bromellite (beryllium oxide), interstitial Hf (Hf_i) diffusion, path: the lowest for long-range travel within one plane, charge +2 by DFT-PBEsol (remark: a rival form or path lies close; not checked against measurements) -> migration volume (positive if pressure raises the barrier) 3.8 Å³, slope of the migration barrier with tensile biaxial strain in the (001) plane -166 meV/%, slope of the migration barrier with tensile strain under uniaxial stress along [100] (minimum over orientations) -158 meV/%, slope of the migration barrier with tensile strain under uniaxial stress along [100] (maximum over orientations) 60 meV/%
zincite (zinc oxide), diffusion of the S_O-v_O complex, path: the lowest for long-range travel within one plane, charge +2 by DFT (r2SCAN) (remark: a rival form or path lies close; not checked against measurements) -> migration volume (positive if pressure raises the barrier) -4.6 Å³, slope of the migration barrier with tensile biaxial strain in the (001) plane 81 meV/%, slope of the migration barrier with tensile strain under uniaxial stress along [100] (minimum over orientations) -20 meV/%, slope of the migration barrier with tensile strain under uniaxial stress along [100] (maximum over orientations) 89 meV/%
anatase TiO2 [I41/amd], Cr migration by the interstitial mechanism, path: the lowest for long-range travel, charge +3 by DFT (r2SCAN) (remark: a rival form or path lies close; not checked against measurements) -> migration volume (positive if pressure raises the barrier) -0.7 Å³
Ni [Fm-3m], Zr migration by the vacancy mechanism, path: the lowest for long-range travel, on Ni's site, paired with a vacancy of Ni by DFT-PBEsol (remark: the same calculation in RPBE missed its lab check) -> migration volume (positive if pressure raises the barrier) 2.2 Å³, slope of the migration barrier with tensile biaxial strain in the (111) plane (minimum over orientations) -61 meV/%, slope of the migration barrier with tensile biaxial strain in the (111) plane (maximum over orientations) -26 meV/%, slope of the migration barrier with tensile strain under uniaxial stress along [100] (minimum over orientations) -94 meV/%, slope of the migration barrier with tensile strain under uniaxial stress along [100] (maximum over orientations) 62 meV/%
diamond (carbon), interstitial vanadium diffusion, path: the lowest for long-range travel, charge +1 by DFT (r2SCAN) (remark: this method missed its lab check) -> migration volume (positive if pressure raises the barrier) 0.6 Å³, slope of the migration barrier with tensile biaxial strain in the (001) plane -32 meV/%, slope of the migration barrier with tensile strain under uniaxial stress along [110] (minimum over orientations) -246 meV/%, slope of the migration barrier with tensile strain under uniaxial stress along [110] (maximum over orientations) 215 meV/%
zincblende gallium phosphide [F-43m], interstitial Sb (Sb_i) diffusion, path: the lowest for long-range travel, charge -1 by hybrid DFT (HSE06) (remark: a rival form or path lies close; not checked against measurements) -> migration volume (positive if pressure raises the barrier) -2.4 Å³, slope of the migration barrier with tensile biaxial strain in the (001) plane (minimum over orientations) -44 meV/%, slope of the migration barrier with tensile biaxial strain in the (001) plane (maximum over orientations) 133 meV/%, slope of the migration barrier with tensile strain under uniaxial stress along [110] (minimum over orientations) -22 meV/%, slope of the migration barrier with tensile strain under uniaxial stress along [110] (maximum over orientations) 141 meV/%
B1 zirconium nitride, diffusion of the Sn_Zr-v_Zr complex, path: the lowest for long-range travel by RPBE (remark: a rival form or path lies close; not checked against measurements) -> migration volume (positive if pressure raises the barrier) 11.1 Å³, slope of the migration barrier with tensile biaxial strain in the (001) plane (minimum over orientations) -291 meV/%, slope of the migration barrier with tensile biaxial strain in the (001) plane (maximum over orientations) -240 meV/%, slope of the migration barrier with tensile strain under uniaxial stress along [100] (minimum over orientations) -120 meV/%, slope of the migration barrier with tensile strain under uniaxial stress along [100] (maximum over orientations) -78 meV/%
α-quartz GeO2 [P3121], Mo migration by the interstitial mechanism, path: the lowest for long-range travel along one line, charge +2 by DFT (r2SCAN) (remark: a rival form or path lies close; not checked against measurements) -> migration volume (positive if pressure raises the barrier) -5.0 Å³